First-principles data

crystal & space group & system & method & distance between Li and its closest neighboring atom at the core, charge +1 [Å] & Löwdin charge on Li at the dislocation core in charge state +1 [e] & separation between the most favourable binding site and the centre of the dislocation core in charge state +1 [Å] & excess Voronoi volume, in the undecorated dislocation core, of the lowest-energy site for defect charge +1 [%] \\
\hline
gallium phosphide (GaP) & F-43m & Li interstitial at the P core of the perfect 60° dislocation, Burgers vector 1/2⟨110⟩, line along ⟨110⟩, glide plane (111), core structure: glide set, with a 5/7 ring and a single period, one defect per 15.4 Å of line & DFT-r2SCAN & 2.46 & 0.74 & 1.4 & 4.3 \\